Computed values

- (210)-oriented HgAlSiO5H surface [Pnma, No. 62]: r²SCAN γ_surf 0.79 J m⁻²
- Sr5NiPd2Zn2 [Cmcm], (010) surface, no spin: r²SCAN γ_surf 0.36 J m⁻²
- Be2GaVN4 [I-42m], (112) surface: r²SCAN γ_surf 2.08 J m⁻²
- Fe2O3 [C2/m], (20-3) surface: r²SCAN γ_surf 1.09 J m⁻²; vs observed: Fe2O3 (R-3c): mean surface energy = 1.357 J/m²
- (101)-oriented PbBaS2 surface [I41/amd, No. 141]: r2SCAN+rVV10 γ_surf 0.55 J m⁻²
- NiCuBi2 [P-3m1], (10-10) surface, no spin: r²SCAN γ_surf 0.65 J m⁻²
- (120)-oriented SiAs2Se4 surface [P42/m, No. 84]: r2SCAN+rVV10 γ_surf 0.34 J m⁻²
- (510)-oriented GaBe2Si2N5 surface [C2221, No. 20]: r²SCAN γ_surf 2.61 J m⁻²
- (110)-oriented GaHf6CsSi9Te2 surface [P-4m2, No. 115]: r2SCAN+rVV10 γ_surf 1.55 J m⁻²
- (310)-oriented CaLiB9 surface [C2/m, No. 12]: r²SCAN γ_surf 1.86 J m⁻²
- (111)-oriented RuMg8Cu16Si7Se24S8 surface [Cm, No. 8]: r²SCAN γ_surf 0.52 J m⁻²
- AlSi2As [I-42d], (100) surface: r²SCAN γ_surf 0.74 J m⁻²
- (111)-oriented La2BaO4 surface [Fd-3m, No. 227]: r2SCAN+rVV10 (remark: perhaps lowered by a distortion) γ_surf 0.99 J m⁻²
- (101)-oriented CdRb2O2 surface [Pbcn, No. 60]: r2SCAN+rVV10 (remark: perhaps lowered by a distortion) γ_surf 0.58 J m⁻²
- Mg2RhBeB5 [Pbam], (041) surface: r²SCAN γ_surf 1.55 J m⁻²
- (110)-oriented GeS2 surface [I-42d, No. 122]: r²SCAN γ_surf 0.05 J m⁻²
- SrZn11 [I41/amd], (210) surface: r²SCAN γ_surf 1.03 J m⁻²
- Zr3SiC [Cmcm], (010) surface: r²SCAN γ_surf 1.97 J m⁻²
- (411)-oriented Pd8W surface [I4/mmm, No. 139]: r²SCAN γ_surf 1.83 J m⁻²
- (11-20)-oriented MgOHBr surface [P3m1, No. 156]: r²SCAN γ_surf 0.23 J m⁻²
- ZnSiN2 [P-42c], (101) surface: r²SCAN γ_surf 2.68 J m⁻²
- (11-2)-oriented TaZnSr2O5F surface [Pc, No. 7]: r²SCAN γ_surf 1.05 J m⁻²
- (11-1)-oriented Zr3TeO8 surface [P1, No. 1]: r²SCAN γ_surf 0.95 J m⁻²
- Na2Mo3Te4 [P-1], (100) surface: r2SCAN+rVV10 γ_surf 0.38 J m⁻²